First-principles data

3C-SiC (F-43m)
functional: GGA-PBEsol
remark: doubtful: it includes the strain energy of another functional's geometry
ΔE (vs. R3m phase): 1.38 meV/atom